First-principles data

A Ga atom (with a share of the trapped electrons; neighbours O at 1.88, 1.89 and 1.92 Å; nearest metal Ga at 2.60 Å; 1.68 Å from the defect) at an O vacancy holding one H (charge -1; as H on metal; the missing O was bonded to 1 In, 1 Ga and 2 Zn; nearest metals Ga at 1.2 Å, Ga at 1.7 Å, Ga at 2.8 Å, Zn at 3.0 Å and In at 3.3 Å) in amorphous InGaZnO4 (cooled at 3 K/ps) was studied in LAK ΔSCF on r²SCAN geometries (remark: not checked against measurements; a learned potential made the glass; it may ionize in a larger cell; metals trap two of the electrons, and in HSE06 such forms are almost never as stable as charge +1; without the cell's charged background, about 0.2 eV higher per unit of positive charge), where its Ga 2p core-level shift (CLS) from the mean Ga binding energy in the pristine film equals -1.01 eV.